DFT results

ordered GaP0.875Sb0.125 (space group I-42m), -0.8% (001) biaxial strain | TPSS | conduction-band effective mass: 0.35 m₀
C23H12F3NO6S4 (space group P-1) | rVV10 | conduction-band effective mass: 4.54 m₀
C8H6N2O2Se4 (space group P-1) | r2SCAN+D3(BJ) (remark: doubtful) | conduction-band effective mass: 0.70 m₀
NaSrRhF6 (space group P312), +1.6% (0001) biaxial strain | r2SCAN (remark: doubtful) | conduction-band effective mass: 4.96 m₀